With r²SCAN, we obtain for Nd2WC2 [P42/mnm] (remark: metallic, and in good metals electrons carry most of the heat) a bulk over shear modulus of 1.85, a longitudinal sound speed of 5.05 km/s, a transverse sound speed of 2.83 km/s, a mean sound speed of 3.15 km/s, a Debye temperature of 361 K and a minimum lattice thermal conductivity of 0.88 W/(m K).

With r²SCAN, we obtain for Ga8Ni3Y3 [C2/m] a unscreened plasma energy of free electrons of 3.30 eV, a least unscreened plasma energy over polarisations of 2.49 eV, a lowest plasmon of 14.66 eV, a plasmonic quality −ε1/ε2 at 633 nm of 0.09, a sunlight absorbed by an opaque piece of 41 % and a daylight through a 10 nm film of 22 %.

Calculations on vanadium metal [Fddd] with r²SCAN yield a wavelength (dip in reflectance) of 420 nm and a reflectance (dip in reflectance) of 57 %.

With r²SCAN, we obtain for BiNbZr [I4/mmm] a colour CIELAB (L*) of 76, a colour CIELAB (a*) of 0.00, a colour CIELAB (b*) of 3 and a colour CIELAB (C*) of 3.